DFT results

Compound & Symmetry & Case & Method & Remark & Surface energy per unit area [J/m2] & measured \\
\hline
full-Heusler MnNi$_2$Sb(110) slab & - & 8.4 Å slab & RPBE & - & 1.00 & - \\
alpha-Ti & P63/mmc & (0001) surface, 9.3 Å film & DFT (LDA) & doubtful: it includes the strain energy of another functional's geometry & 2.15 & Ti (P63/mmc): mean surface energy 1.7 J/m² \\
Pd$_2$Au$_3$(100) slab & #12 & 12.1 Å slab & DFT (PBEsol) & - & 1.56 & - \\
TaW(010) slab & #74 & 4.6 Å slab & DFT (PBE) & - & 2.81 & - \\
RuAs$_4$(010) slab & #14 & 7.6 Å slab & DFT (PBE) & - & 1.09 & - \\
ordered Cd$_{0.2}$Hg$_{0.2}$Zn$_{0.6}$S(11$\bar{2}$0) slab & #160 & 5.9 Å slab & DFT (PBEsol) & - & 0.40 & - \\
ZrCu$_2$Cd(110) slab & #225 & 4.5 Å slab & PW91 & doubtful: it includes the strain energy of another functional's geometry & 1.36 & - \\
GaSe (gallium monoselenide) & #194 & (11$\bar{2}$0) slab, 7.7 Å slab & PET-MAD-S 1.6 (machine-learned potential) & - & -0.06 & - \\
Zr$_2$Au(100) slab & #139 & 5.0 Å slab & DFT (PBE) & - & 1.70 & - \\
PtPdGeSi(010) slab & #26 & 12.3 Å slab & MACE-MPA-0 (machine-learned potential) & - & 1.53 & - \\
InGa2Sb3 & Imm2 & (100) surface, 4.4 Å film & DFT (PBEsol) & - & 0.43 & - \\
ordered Zr$_{0.6}$Ti$_{0.4}$C(010) slab & #12 & 6.9 Å slab & PET-OMAD-S (machine-learned potential) & - & 1.80 & - \\
MnCoP(010) slab & #62 & 3.4 Å slab & DFT (PBEsol) & - & 2.47 & - \\
TiW(100) slab & #11 & 8.2 Å slab & MACE-MPA-0 (machine-learned potential) & - & 2.46 & - \\
β-tungsten diphosphide(010) slab & - & 11.2 Å slab & DFT (PBE) & - & 1.41 & - \\
α-elemental boron(0001) slab & #166 & 12.5 Å slab & DFT (LDA) & doubtful: it includes the strain energy of another functional's geometry & 4.13 & - \\
Na$_3$VO$_4$ (trisodium orthovanadate) & #121 & (100) slab, 12.5 Å slab & DFT (PBEsol) & - & 0.77 & - \\
SrCaPBr & P4/mmm & (110) surface, 9.2 Å film & DFT (PBEsol) & - & 0.34 & - \\
hcp Fe & P63/mmc & (10-10) surface, 12.8 Å film & EAM (force field) & - & 1.53 & Fe (Im-3m): mean surface energy 2.1 J/m² (generally measured just below the melting point) \\
WGeSi(100) slab & #12 & 16.0 Å slab & DFT (PBEsol) & - & 2.26 & - \\
ThCr2Si2-type BaPd2As2 & I4/mmm & (100) surface, 4.5 Å film & DFT (PBEsol) & - & 0.72 & - \\
MoP$_2$ (molybdenum diphosphide) & #12 & (100) slab, 7.4 Å slab & MACE-MPA-0 (machine-learned potential) & - & 1.50 & - \\
alpha-germanium(II) telluride(11$\bar{2}$0) slab & - & 8.5 Å slab & RPBE & - & 0.19 & - \\
PdCo2Si6 & P-3m1 & (10-11) surface, 9.3 Å film & DFT (LDA) & - & 1.43 & - \\